Computed values

[LDA] Nb₃MoCo₁₂ [P4/mmm] (remark: doubtful: it includes the strain energy of another functional's geometry): formation enthalpy = -0.2 eV per atom
[r2SCAN+rVV10] Ca4Al2TaNbO12 [I4/mmm]: formation enthalpy = -3.3 eV per atom
[PBE] ScYN₂ [P3m1]: formation enthalpy = -1.8 eV per atom
[PET-OMat-S (machine-learned potential)] ZnSnSeTe [R3m]: formation enthalpy = -0.3 eV per atom
[MS2] ordered ZnTe₀.₂₅Se₀.₂₅S₀.₅ [Cm]: formation enthalpy = -0.6 eV per atom
[PBEsol] cubic PbZrO3 [Pm-3m], started as Pm-3m: formation enthalpy = -2.5 eV per atom
[r2SCAN] MnFeCo₂ [P2/m] (remark: doubtful: it includes the strain energy of another functional's geometry): formation enthalpy = -0.1 eV per atom
[PBE] NbRuB [P6̄2m]: formation enthalpy = -0.5 eV per atom
[PET-OMat-S (machine-learned potential)] Sb₂Se₂Te [R3m] (remark: doubtful: it includes the strain energy of another functional's geometry): formation enthalpy = -0.2 eV per atom
[PBE] YAH (YAlO₃): formation enthalpy = -3.2 eV per atom [experiment: YAlO3 (perovskite, Pnma): formation enthalpy = -1813.4 kJ/mol (298 K)]
[PBEsol] C₃Si₅ [R3m]: formation enthalpy = 0.2 eV per atom
[SevenNet-l3i5 (machine-learned potential)] RuNiAl₂ [P4/mmm]: formation enthalpy = -0.7 eV per atom